HISS run on O vacancy near the amorphous La₂O₃/amorphous SiO₂ interface, layer: amorphous La₂O₃, distance from interface 2: 0.8 Å, bonded atoms: 3 La + 1 Si (remark: one site in one model; the defect moves or rebonds away from this site; a nearby site is lower; a lower state of another sort isn't counted; not converged with the cell's size; a lower structure may be missing; the same calculation in HSE06 missed its lab check) finished: transition level above valence band of amorphous La2O3 (+2/+1) = 2.07 eV
DFT (r2SCAN) run on O vacancy near the amorphous La₂O₃/amorphous HfO₂ interface, distance to interface 1 = 5.7 Å, in a-La₂O₃, La coordination number 4 (remark: one site in one model; a metastable level in HSE06; the glass itself may hold the carrier; a lower electronic state wasn't relaxed; a nearby site is lower; a lower state of another sort isn't counted; not converged with the cell's size; the same calculation in HSE06 missed its lab check) finished: transition level above valence band of amorphous La2O3 (+1/0) = 3.39 eV